HSE06-D3(BJ)//r²SCAN+rVV10 predicts that the reaction Si-H* + Sn(iPr)(NMe2)3 → Si-Sn(iPr)(NMe2)2* + HNMe2 (ligand exchange on a hydrogen-ended surface) on H-terminated Si(100)-(2×1) with one H per dimer atom (1.18 nm² cell) (remark: not checked against measurements; includes a rearrangement after desorption) has an overall energy barrier including desorption (largest rise from any state to a subsequent one) of 0.38 eV.
r2SCAN meta-GGA gives an O atom (bonded to 3 Ga; 2.73 Å from the defect) at an O vacancy holding one H (charge +1; as H on metal; the missing O was bonded to 2 Ga and 1 Zn; nearest metals Ga at 1.7 Å, Zn at 2.0 Å, Ga at 2.5 Å, Ga at 2.8 Å and Ga at 3.2 Å) in amorphous ternary oxide containing gallium and zinc in a mole ratio of 5 to 1 (remark: such values missed their lab check; a learned potential made the glass) a ¹⁷O QCC (C_Q) of 5.79 MHz and an asymmetry parameter η of the electric field gradient tensor of 0.22.
HSE06 ΔSCF on r²SCAN geometries predicts that P on Si's site next to P on Si's site in Si2N2O in Cmc21 (charge 0, atom: P with 3 N at 1.53 to 1.68 Å and 1 O at 1.58 Å, part of the defect) (remark: such values missed their lab check, which had only other elements) has a P 2p XPS chemical shift vs. P on the Si site (q = +1) of -1.85 eV.
DD-r²SCAN predicts that N_O-F_O in cubic scandium oxide in Ia-3, #206 (in its lowest form at each charge) (remark: the supercell may bias an open shell's anisotropy; not checked against measurements) has a min. slope of formation energy vs. (001) biaxial tensile strain across orientational variants of the defect, q = -1, E_F = VBM of -99 meV/%, a maximum dE_f/dε over defect orientations for biaxial tensile strain in the (001) plane, q = -1, E_F at the VBM of -75 meV/%, a rate of change of the formation energy with uniaxial-stress tensile strain along [110], q = -1, Fermi energy at the valence band edge, lowest value over orientations of -49 meV/% and a maximum strain derivative of the defect formation energy over orientations, uniaxial tension along [110], charge state -1, Fermi level at the VBM of -9 meV/%.
CCSD(T) with measured sublimation enthalpies and rev-vdW-DF2's formation energy of the solid predicts that the reaction WOF4(g) + 5 SiH3Cl(g) → WSi2(s) + 2 SiF2(g) + SiO(g) + 5 H2(g) + 5 HCl(g) has a heat of reaction at 298 K (ΔH) of 2.76 eV.
r²SCAN + harmonic transition-state theory predicts that a dangling bond on an In atom bonded to two As and one O, close to the interface of In-terminated InAs(001) with HfO2 (0.3 Å into the InAs from interface 1, the upper cation-terminated (001) face of InAs against HfO2, total charge 0, reaction: In• + NH3 → In-NH2 + H) (remark: one path at one site in one model; the released atom ends up bonded, not free; only H's modes are counted, with one too many at the saddle; no tunnelling; not checked against measurements) has a kinetic isotope effect on the reverse rate constant, k_H/k_D, at 125 °C of 1.3 and a kinetic isotope effect on the reverse rate constant, k_H/k_D, at 400 °C of 1.1.
rev-vdW-DF2//r²SCAN+rVV10 predicts that the removal of one surface atom as H2O(g) on HBr-modified α-Al2O3(1-102) (1.6 molecules/nm² adsorbed on the bare surface) (1.22 nm² cell) (remark: not checked against measurements; an upper bound) has an energy required for removal at the least strongly held site found, any ligands being taken from the surface of 2.75 eV.
HSE06-D3(BJ)//r²SCAN+rVV10 with a ωB97M-V cluster correction predicts that the etch step (*CH2)SiF3 + HF(g) + NH3(g) → *CH3 + NH3(g) + SiF4(g) (HF breaking the last Si-C back bond, with NH3 as the proton's relay) on α-cristobalite SiO2(101) with 4.9 single silanols per nm² (1.63 nm² cell) (remark: not checked against measurements) has an E_rxn (non-interacting products minus non-interacting reactants) of -0.97 eV, an adsorbed product complex energy with respect to the isolated reactants of -1.63 eV and a ΔE_des for removal of both gas-phase products of 0.65 eV.
r2SCAN meta-GGA predicts that a vacancy of As next to interstitial H in zinc-blende AlAs in F-43m (charge +2) has a Bader partial charge q on one aluminum atom lying 2.0 Å from the defect center of 2.04 e, an average Bader charge of 3 Al atoms 3.1 Å from the defect center of 1.89 e, an average Bader charge of 3 As atoms 3.7 Å from the defect center of -1.99 e, an average Bader charge of 5 As atoms 4.1 Å from the defect center of -1.99 e and an average Bader charge of 3 As atoms 4.3 Å from the defect center of -1.99 e.
r²SCAN+rVV10 on rev-vdW-DF2 geometries predicts that an ordered monolayer of the sulfonic acid C4H10O3S (R-SO3H → RSO3* + H*, R = butyl, H* on a surface anion) on bare (100) surface of MgO (3.25 molecules per nm², 2 per cell) (remark: not checked against measurements) has a monolayer formation energy per molecule from the uncoated substrate and the vapor (negative values favorable) of -2.56 eV.
PBEsol on r²SCAN geometries gives Au diffusion by exchange with a vacancy in ruthenium monosilicide in Pm-3m, #221 (on Si's site, paired with a vacancy of Si) (remark: not checked against measurements; activation energies built on it missed their lab check) a barrier to long-range 3D migration of 2.32 eV and a highest transition-state energy among the impurity hops, referenced to the ground-state impurity–vacancy complex of 2.32 eV.
HSE06 on r²SCAN geometries gives cubic ZnS (F-43m) with I/(I+S) = 6.25% (1.6×10²¹ cm⁻³) (periodic array of neutral dopants, at the undoped r2SCAN lattice, no spin-orbit coupling) (remark: this method missed its lab check) a computed shift in band-gap energy when the undoped host is given as many electrons, balanced by a uniform positive background charge of -0.174 eV.